Simulation summary

evGW@r2SCAN run on ZnInF₃ [No. 221] finished: computed band gap E_g = 5.46 eV